Computed values

At the a calculation of effective masses (r²SCAN on HSE06+D3's structure, without spin-orbit coupling) level, Zn2SeBr2 in Cmc2_1 shows an average hole effective mass of 0.71 m₀, an electron density-of-states effective mass of 0.25 m₀, a lightest principal electron mass of 0.23 m₀, a largest principal value of the conduction-band effective mass tensor of 0.30 m₀, a splitting between the lowest and next conduction bands at the conduction band minimum of 0.93 eV and a DOS effective mass m_d* for holes of 1.49 m₀.

At the a calculation of effective masses (r²SCAN on HSE06's structure, without spin-orbit coupling) level, Th2N2S in P-3m1 shows an average hole effective mass of 0.98 m₀, an electron density-of-states effective mass of 0.71 m₀, a lightest principal electron mass of 0.65 m₀, a largest principal value of the conduction-band effective mass tensor of 0.98 m₀, a splitting between the lowest and next conduction bands at the conduction band minimum of 1.67 eV and a hole density-of-states effective mass (r2SCAN) of 2.68 m₀.

According to r²SCAN, averaged at 300 K, KCuMnS2 in I-4m2 has an average hole effective mass of 1.40 m₀.

At the r²SCAN+U+rVV10, averaged at 300 K level, vanadium(II) bromide in P-3m1 shows an average hole effective mass of 5.30 m₀.

According to r²SCAN, averaged at 300 K, cadmium indium sulfide in I-4 has an average hole effective mass of 1.22 m₀. Measurements on CdIn2S4 (Fd-3m) find a hole mass of 0.3 m_e.

At the a calculation of effective masses (r²SCAN on HSE06's structure, without spin-orbit coupling) level, Ba2ZnMoO6 in Fm-3m shows an average hole effective mass of 1.03 m₀, an electron density-of-states effective mass of 3.38 m₀, a lightest principal electron mass of 1.59 m₀, a largest principal value of the conduction-band effective mass tensor of 1.59 m₀, a splitting between the lowest and next conduction bands at the conduction band minimum of 0.90 eV and a DOS effective mass m_d* for holes of 9.64 m₀.

According to r²SCAN+D3, averaged at 300 K, BiICl2 in Pnma has an average hole effective mass of 1.66 m₀.

According to r²SCAN+rVV10, averaged at 300 K, SrPtBr6 in R-3m has an average hole effective mass of 1.99 m₀.

According to r²SCAN+rVV10, averaged at 300 K, monoclinic gallium(III) selenide has an average hole effective mass of 0.67 m₀.

At the a calculation of effective masses (r²SCAN on HSE06's structure, without spin-orbit coupling) level, K2LuScS4 in P2/m shows an average hole effective mass of 0.80 m₀, an electron density-of-states effective mass of 1.34 m₀, a lightest principal electron mass of 0.55 m₀, a largest principal value of the conduction-band effective mass tensor of 1.18 m₀, a splitting between the lowest and next conduction bands at the conduction band minimum of 0.83 eV and a DOS effective mass m_d* for holes of 1.60 m₀.

According to r²SCAN, averaged at 300 K, TlIn3Br4 in Amm2 has an average hole effective mass of 0.37 m₀.

At the r²SCAN, averaged at 300 K level, Ba8HfSn7O24 in P4/mmm shows an average hole effective mass of 2.07 m₀.

According to r²SCAN+rVV10, averaged at 300 K, Cu3In3Se4Br4 in P-4 has an average hole effective mass of 1.26 m₀.

At the a calculation of effective masses (r²SCAN on HSE06's structure, without spin-orbit coupling) level, ordered Cd0.5Zn0.5SiAs2 in P222_1 shows an average hole effective mass of 0.34 m₀, an electron density-of-states effective mass of 0.09 m₀, a lightest principal electron mass of 0.09 m₀, a largest principal value of the conduction-band effective mass tensor of 0.10 m₀, a splitting between the lowest and next conduction bands at the conduction band minimum of 0.17 eV and a DOS effective mass m_d* for holes of 0.35 m₀.

According to a calculation of effective masses (r²SCAN on HSE06's structure, without spin-orbit coupling), LiSrAs in Pnma has an average hole effective mass of 0.51 m₀, an electron density-of-states effective mass of 0.66 m₀, a lightest principal electron mass of 0.24 m₀, a largest principal value of the conduction-band effective mass tensor of 1.30 m₀, a splitting between the lowest and next conduction bands at the conduction band minimum of 0.47 eV and a DOS effective mass m_d* for holes of 0.58 m₀.

At the r²SCAN+rVV10, averaged at 300 K level, PtI2 in Pnma shows an average hole effective mass of 1.19 m₀.

According to r²SCAN, averaged at 300 K, Tl2InCrI6 in R-3 has an average hole effective mass of 0.87 m₀.

At the r²SCAN+rVV10, averaged at 300 K level, AsSeI in P2_1/c shows an average hole effective mass of 2.113 m₀.

At the r²SCAN, averaged at 300 K level, NaLiZnO2 in C2/m shows an average hole effective mass of 1.92 m₀.

At the r²SCAN, averaged at 300 K level, SrPoO3 in Pnma shows an average hole effective mass of 0.15 m₀.

According to a calculation of effective masses (r²SCAN on HSE06's structure, without spin-orbit coupling), YSbSiO6 in P312 has an average hole effective mass of 4.93 m₀, an electron density-of-states effective mass of 0.51 m₀, a lightest principal electron mass of 0.48 m₀, a largest principal value of the conduction-band effective mass tensor of 0.64 m₀, a splitting between the lowest and next conduction bands at the conduction band minimum of 2.34 eV and a DOS effective mass m_d* for holes of 15.70 m₀.

According to a calculation of effective masses (r²SCAN on HSE06's structure, without spin-orbit coupling), LaCu3Se3 in P-31m has an average hole effective mass of 0.68 m₀, an electron density-of-states effective mass of 2.43 m₀, a lightest principal electron mass of 0.96 m₀, a largest principal value of the conduction-band effective mass tensor of 1.26 m₀, a splitting between the lowest and next conduction bands at the conduction band minimum of 0.32 eV and a DOS effective mass m_d* for holes of 1.28 m₀.

According to r²SCAN+rVV10, averaged at 300 K, Cs2PbGeBr6 in Fm-3m has an average hole effective mass of 0.12 m₀.

At the r²SCAN, without spin-orbit coupling, averaged at 300 K level, YInTeO6 in P321 shows an average hole effective mass of 13.39 m₀.